{"compound": "single Co adatom at an A step (with a square microfacet) of Ir(111)", "method": "r²SCAN+rVV10", "distance to the closest Ir atom at the foot of the step [Å]": 2.46, "Bader charge at the foot of the step [e]": 0.54, "magnitude of the Hirshfeld spin moment at the step's foot [μ_B]": 2.24}